Task: estimate the r2SCAN result for triclinic K2Ni2HfSe4 (P-1, No. 2).
Answer: electron mass (along a) 0.23 m_e, electron mass (at 9° from c) 0.77 m_e and electron mass (at 9° from the normal to the ac plane) 4.5 m_e